Within r2SCAN, Zn substituting for Co in Co2FeSi (Fm-3m) (1 in 16) is found to have a density of states within about 0.4 eV of the Fermi energy of 0.400 states/eV per atom, a spin polarization P close to the Fermi level of -31.33 %, a net magnetic moment of the simulation cell (spin only) of 46.74 μB and a largest local spin magnetic moment μ_spin of 3.154 μB.
BaLiCdGa2 (C2, No. 5) was studied in HSE06, where its theoretical E_gap equals 0.00 eV.